- polar Pca2_1 HfO2(001) slab between the (0001) faces of two ruthenium electrodes shorted together, 8 cation planes thick, hcp Ru strained to fit the film, abrupt single-domain model, polarization counted from cubic fluorite, polarized from bottom to top, with one O moved from the film's outermost layer into the electrode at the bottom interface, one per 79 Å², neutral cell, planes counted from the interface that the polarization points away from: r²SCAN+rVV10 (remark: not checked against measurements; the electrode is strained by up to 6.4%; the moved atom left the layer that it was put in) ΔE_band relative to E_F at cation plane no. 7 (defective − defect-free) -0.02 eV, ΔE_band relative to E_F at cation plane no. 8 (defective − defect-free) 0.00 eV
- a shorted capacitor of polar (Pca21) ZrO2 (001) between Ir(110) electrodes, 8 cation planes thick, fcc Ir strained to fit the film, abrupt single-domain model, polarization counted from cubic fluorite, polarized from bottom to top, with one O moved from the film's outermost layer into the electrode at the bottom interface, one per 80 Å², neutral cell, planes counted from the interface that the polarization points away from: r²SCAN+rVV10 (remark: not checked against measurements) ΔE_band relative to E_F at cation plane no. 7 (defective − defect-free) -0.01 eV, ΔE_band relative to E_F at cation plane no. 8 (defective − defect-free) 0.01 eV
- polar Pca2_1 ZrO2(001) slab between the (110) faces of two platinum electrodes shorted together, 8 cation planes thick, fcc Pt strained to fit the film, abrupt single-domain model, polarization counted from cubic fluorite, polarized from bottom to top, with one O moved from the film's outermost layer into the electrode at the top interface, one per 80 Å², neutral cell, planes counted from the interface that the polarization points away from: r²SCAN+rVV10 (remark: not checked against measurements; the electrode is strained by up to 5.3%; an electrode reconstructed; the defect may be spread over several sites) ΔE_band relative to E_F at cation plane no. 7 (defective − defect-free) -0.06 eV, ΔE_band relative to E_F at cation plane no. 8 (defective − defect-free) -0.09 eV